At the PBE0@PBE level, a freestanding sheet of Sb2SeTe2 (+0.75% uniaxial strain along the shortest lattice vector) shows a calculated energy band gap of 1.7 eV.
According to GLLB-SC, NaLiGe2Ta2O10 [C2] has a calculated energy band gap of 6.0 eV.